Ag at the coincidence interface of Cu(111) with Ta-terminated WC-type TaN(0001), one solute atom per 0.66 nm², matched at 4:3 surface cells, rotated by 30°, TaN strained by -0.6% and -0.6% by r2SCAN meta-GGA (remark: not checked against measurements; an idealized interface, with no sites tried inside the TaN; the host has moments that may be an artifact; the conductor would break within itself first) → E_seg^FS, solute from a bulk substitutional site in Cu to the Cu fracture surface (negative = binding) -0.58 eV
grain-boundary Ru in fcc Cu, S11 (332)[1-10] symmetric tilt boundary, one solute atom per 1.20 nm² by r2SCAN meta-GGA (remark: not checked against measurements) → solute energy at the most stable free-surface site on either side of the fracture, relative to substitutional solution in bulk Cu (negative = segregates) 0.04 eV
chlorine at the coincidence-lattice interface of copper (111) with the (0001) face of β-phase Si3N4, one solute atom per 0.50 nm², matched at 9:1 surface cells, rotated by 0°, Si3N4 strained by -0.3% and -0.3% by r2SCAN meta-GGA (remark: not checked against measurements; an idealized interface, with no sites tried inside the Si3N4; the conductor would break within itself first; the fracture surfaces are metastable; includes a transfer of charge that parted faces wouldn't have) → free-surface segregation energy, solute on the Si3N4 fracture surface, referenced to a substitutional site in bulk copper (negative if bound) -3.53 eV